isolated slab with 6 metal-atom layers built from bulk P42/nmc ZrO2 in the (001) orientation, top and bottom surfaces each with 1 HCl added per 26 Å², Miller indices of the 3.6 × 3.6 × 5.2 Å cell by one-shot HSE06 on r²SCAN+rVV10 orbitals and geometries (remark: not checked against measurements; the film left that phase as it relaxed, and what it became depends on the search) => slab energy in excess of the bulk crystal and free HCl at 0 K, divided by the total area of both surfaces 0.235 J/m², E_form from bulk monoclinic P21/c and free molecular HCl at 0 K 159.8 meV per cation, reaction energy per HCl taken up by the bare film (negative if exothermic) -1.668 eV
unsupported 2-cation-layer (010) slab cleaved from ferroelectric o-HfO2 (Pca21), polar axis ∥ c, surface O-to-F exchange (2 F per O) at a coverage of 2 exchanged O per 26 Å² on each face by LDA on r²SCAN+rVV10 geometries (remark: not checked against measurements; the film left that phase as it relaxed, and what it became depends on the search) => excess energy normalised to surface area, averaged over both sides, taking the crystal and free HF and H2O at 0 K as zero -1.508 J/m², E_rel w.r.t. bulk monoclinic P21/c, HF(g) and H2O(g) at 0 K -1190.1 meV per cation, reaction energy relative to the bare film per O replaced by 2 F, consuming HF and releasing H2O (negative if favorable) -2.888 eV, magnitude of the vacuum potential step across the slab 0.00 eV
unsupported 6-cation-layer (001) slab cleaved from ferroelectric o-Hf0.5Zr0.5O2 (Pca21), polar axis c, Hf and Zr in alternate planes, with 1 × (O added as a peroxide) on each face per 26 Å² cell, faces named by its polarization as cut by r²SCAN on r²SCAN+rVV10 geometries (remark: not checked against measurements; the film left that phase as it relaxed, and what it became depends on the search) => slab energy in excess of the bulk crystal and free O2 at 0 K, divided by the total area of both surfaces 1.559 J/m², E_form from bulk monoclinic P21/c and free molecular O2 at 0 K 484.1 meV per cation, vacuum level offset ΔE_vac (positive polar face minus negative polar face) 0.00 eV